DFT results

- K₂UCl₄F₂ in P1̄, No. 2: HSE06 hybrid DFT computed least direct gap 3.61 eV
- RuSb4 in C2/c: r2SCAN+rVV10 reflectance (450 nm) 53 %, reflectance (550 nm) 51 %, reflectance (633 nm) 50 %, reflectance (650 nm) 50 %
- BaCaCrF$_{7}$ in No. 13: r2SCAN+U field gradient Vzz (Ba) 7.56 ×10²¹ V/m², field gradient's asymmetry (Ba) 0.54, quadrupole coupling size (Ba) 43.1 MHz, highest NQR line (Ba) 22.6 MHz, field gradient Vzz (Cr) -0.72 ×10²¹ V/m², field gradient's asymmetry (Cr) 0.82
- Rb3TlO2 in Pmmn: r2SCAN+rVV10 electron mass (along a) 0.33 m_e, electron mass (along c) 3.0 m_e